## the reaction Ru(cymene)(chd)* → Ru(cymene)* + chd* on Ru(10-15) precovered with 5.9 NH per nm², 1.69 nm² cell, chd: 1,3-cyclohexadiene, cymene: p-cymene
rev-vdW-DF2 results
remark: this method missed its lab check on clean surfaces' barriers; the layer rearranges into a higher form than its reference, and a lower one may exist; the search may have missed a lower arrangement of the layer
apparent activation barrier, referenced to the gas-phase reactant: -2.16 eV
change in apparent activation energy relative to the clean surface, both measured from the gas phase: 3.02 eV

## loss of one O atom from adsorbed HCOOH to the Mo(321) surface, leaving CHOH* and O*, at an iodine precoverage of 5.4 atoms per nm², cell cross-section 1.11 nm^2
r²SCAN+rVV10//rev-vdW-DF2 results
remark: the same calculation in rev-vdW-DF2 missed its lab check on clean surfaces' barriers; the layer rearranges into a higher form than its reference, and a lower one may exist; any barrier to entering the layer is left out
apparent activation barrier, referenced to the gas-phase reactant: -0.53 eV

## RhCl(CO)₂* → Rh(CO)₂* + Cl* on Rh(211) precovered with 7.5 CH₃/nm², cell cross-section 1.07 nm^2
RPBE//rev-vdW-DF2 results
remark: the barrier may be too high, as the path starts above the reactants' lowest state; the saddle has no imaginary mode on a rigid slab
apparent activation barrier, referenced to the gas-phase reactant: 1.19 eV